CuBiO2 (P21/m) by DFT (PBEsol) -> energy relative to the Pma2 structure -193.2 meV/atom
ZrNbPd2Si4 (Pm) by PET-OMAD-S (machine-learned potential) -> bulk modulus 152 GPa